compound	symmetry	method	remark	mixing enthalpy with respect to Imm2 Al5As4Sb and Imm2 Al5P4Sb [meV atom⁻¹]
Al5AsP3Sb	Cm, monoclinic	PBEsol+D3	doubtful: it includes the strain energy of another functional's geometry	1.947